Compound	Space group	System	Method	Remark	Result	lab value
As4Se3SBr4	Cm	-	PET-OMat-S+D3(BJ) (machine-learned potential)	-	formation energy -0.42 eV per atom	-
PbGa2S2Se2	Cccm, no. 66	-	DFT-PBEsol	-	theoretical band gap 1.96 eV	-
Zn3HgSSeTe2	Cm, no. 8	-	PET-OMAD-S (machine-learned potential)	-	bulk modulus 54 GPa	-
RbKNa4H6	C2/m, no. 12	-	DFT-r2SCAN	-	static dielectric constant 9.6	-
cubic perovskite magnesium titanate	-	-	r²SCAN+D3(BJ)	-	theoretical band gap 2.52 eV	MgTiO3 (R-3): band gap = 3.7 eV (298 K)
CaIn3	Pm-3m, no. 221	-	DFT-PBEsol	-	volume 24.9 Å³ per atom	-
SrNiGaGe2	I4mm, no. 107	-	MACE-MPA-0 (machine-learned potential)	-	elastic constant C44 40.74 GPa; Poisson's ratio (Hill average) 0.269; longitudinal speed of sound in a polycrystal 4.371 km/s; transverse speed of sound in a polycrystal 2.459 km/s; elastic Debye temperature 302.3 K	-
BaSeO3	P21/m	-	PET-OMAD-S (machine-learned potential)	-	shear modulus (Hill average) 23.98 GPa; Young's modulus (Hill average) 61.33 GPa; Poisson's ratio (Hill average) 0.279; longitudinal speed of sound in a polycrystal 3.908 km/s; transverse speed of sound in a polycrystal 2.164 km/s; elastic Debye temperature 278.4 K	-
Ni2AuIn	P4/mmm, no. 123	-	DFT-PBEsol	without LO-TO splitting	highest zone-center phonon 227 cm⁻¹	-
LiAgMoO4	I-4, no. 82	-	DFT-r2SCAN	without LO-TO splitting	highest zone-center phonon 890 cm⁻¹	-
RuRhNiAl3	P4mm, no. 99	-	DFT-r2SCAN	-	resistivity times mean free path, ρλ (along c) 27.91 10⁻¹⁶ Ω m²	-
211 MAX phase Ta2AlC	-	-1% (11-20) biaxial strain	DFT-r2SCAN	-	volume 14.1 Å³ per atom	-